Computed values

Formula  Space group  System  Method  Remark  Result
amorphous Si3N4 with 4.3 NH2 and 4.3 NH per nm²  -  butylsilane adsorbed, 1.16 nm² cell  transition-state theory on optB88-vdW//r2SCAN+rVV10  not checked against measurements; one patch of a glass that a learned potential made; the slab has a lower form  Arrhenius activation energy of molecular desorption (250 °C) 0.70 eV; log10 of the rate constant of molecular desorption in s⁻¹ (150 °C) 9.0; log10 of the rate constant of molecular desorption in s⁻¹ (250 °C) 10.6; log10 of the rate constant of molecular desorption in s⁻¹ (350 °C) 11.7; log10 of the rate constant of molecular desorption in s⁻¹ (450 °C) 12.5
InGaZnO4  P2/m  N(O)–Al(Ga) complex, Ga and Zn ordered in rows, charge +2, C1 but nearly Cs symmetry, local vibrational mode: the 2nd highest of 4 found about its light atoms  r2SCAN meta-GGA  its lab check passed, but had no case like this; the defect has a further local mode, which wasn't calculated  harmonic wavenumber 796 cm-1
α-cristobalite SiO2(101) surface with 4.9 single silanol groups per nm²  -  C atom (in C2H7Si; bonded to 3 H and Si; one of 2 alike) of the adsorbed product of the step O-SiMe2(NMe2)* → O-SiHMe2* + MeN=CH2 (earlier: SiMe2(NMe2)2 binds at O-H and loses NMe2 as HNMe2), coverage 0.61 × 10¹⁴ cm⁻²  HSE06 ΔSCF on r2SCAN+rVV10 geometries  its lab check passed, but had no case like this; the product may have lower forms  core-level C 1s binding energy (from the vacuum level of the adsorbate-free surface, calibrated to one measured line) 289.91 eV
F on O's site in a stack of amorphous HfO2 between W(110) electrodes with 6.2 more O per nm²  -  1.6 Å from the electrode's outer plane at interface 1, at a site bonded to 1 Hf + 2 W, 8.8×10¹³ per cm²  r2SCAN meta-GGA  one site in one model; not checked against measurements  formation energy at the electrode's Fermi level (against F2 molecules and O2 molecules) 0.58 eV